We ran DFT-r2SCAN on intermetallic Mn5Fe (Cm, No. 8) ((100) plane strained biaxially by -1.6%) and found that its calculated E_gap is 0.00 eV.
We ran DD-r²SCANH on silicon tetrafluoride (C2/c, No. 15) ((001) plane strained biaxially by -1%) and found that its calculated E_gap is 15.41 eV.
We ran DFT-HSE06 on anti-K2NiF4-type OSb2Sr4 and found that its calculated E_gap is 1.51 eV.
When intermetallic Co6In5Al (Cmmm, No. 65) is calculated with DFT-HSE06, the calculated E_gap is 0.00 eV.
When Mg2SeS (Pmc21) is calculated with DFT-HSE06, the calculated E_gap is 4.03 eV.
We ran HISS+SOC on intermetallic CrV3 (P4/nmm, No. 129) and found that its calculated E_gap is 0.00 eV.
When YB6 (Pm-3m) is calculated with DFT-HSE06, the calculated E_gap is 0.00 eV.
We ran DFT-HSE06 on LuNO2Zr (Imma, No. 74) and found that its calculated E_gap is 1.57 eV.
We ran DFT-PBEsol on dicobalt boride (Fddd, No. 70) (ferromagnetic (100) sheets with alternating magnetization) and found that its calculated E_gap is 0.00 eV. In experiments on Co2B (I4/mcm), the band gap is 0 eV (a metal, no gap).
When Zr2SnSSe5 (Cm) (-0.8% biaxial strain in the (001) plane) is calculated with r²SCANh, the calculated E_gap is 0.76 eV.
We ran DFT (LDA) on the tungsten cobalt silicide WCo3Si5 (I-4m2, No. 119) and found that its calculated E_gap is 0.00 eV.
When Li3NbO4 (I-42m) is calculated with B1WC, the calculated E_gap is 6.83 eV.
When PbTi3O7 (P21/m) (-2% uniaxial strain along [100]) is calculated with DFT-r2SCAN, the calculated E_gap is 2.35 eV.
We ran DFT-r2SCAN on intermetallic Ti2Co2Al (Immm, No. 71) and found that its calculated E_gap is 0.00 eV.
We ran PBEsol+SOC on the vanadium hydride VH4 (C2/c, No. 15) (at the lattice parameters of SnH4) and found that its calculated E_gap is 0.00 eV.
When BrClGe (C2/m, No. 12) is calculated with DFT (LDA), the calculated E_gap is 2.25 eV.